PBEsol run on NaLaTa2O7 in #74, (301) surface (remark: may be polar) finished: surface energy γ = 1.26 J m-2
r2SCAN run on perovskite LaInO3, (001) surface finished: surface energy γ = 1.23 J m-2
r2SCAN run on B4As3P in #121, (103) surface finished: surface energy γ = 1.89 J m-2
r2SCAN run on Ta5Os8Ir27 in P-6m2, (0001) surface finished: surface energy γ = 2.41 J m-2
r2SCAN+rVV10 run on Sc6GeS3 in #11, (30-1) surface finished: surface energy γ = 1.18 J m-2
r2SCAN+rVV10 run on AsS3 in #150, (11-20) surface finished: surface energy γ = 0.11 J m-2
r2SCAN run on Cu2ZrSe3 in C2/m, (20-1) surface finished: surface energy γ = 0.22 J m-2
r2SCAN+rVV10 run on Cs3BiO in P31, (01-11) surface (remark: may be polar) finished: surface energy γ = 0.33 J m-2
r2SCAN run on SrB2C2 in #127, (101) surface finished: surface energy γ = 1.33 J m-2
r2SCAN run on VMo7 in #123, (210) surface finished: surface energy γ = 3.39 J m-2
PBEsol run on TiTaVCo3Sn2Bi in #8, (310) surface, without spin polarization (remark: may be polar) finished: surface energy γ = 2.16 J m-2
r2SCAN run on CaHf15O31 in #1, (10-1) surface finished: surface energy γ = 1.36 J m-2
r2SCAN run on Ti3GaN in #63, (001) surface finished: surface energy γ = 2.25 J m-2
r2SCAN+rVV10 run on La3Te3S in #161, (21-31) surface finished: surface energy γ = 0.64 J m-2
r2SCAN run on SrYScHf2N5 in #160, (0001) surface finished: surface energy γ = 1.18 J m-2
r2SCAN run on HfCuAu in P4/nmm, (112) surface finished: surface energy γ = 1.72 J m-2